Calculated properties

DFT (PBEsol) run on Na₂TaVS₄ (P-6) finished: harmonic average of the effective mass of holes over crystal directions = 1.135 m₀, ΔE relative to the P-6m2 configuration = -1.487 meV per atom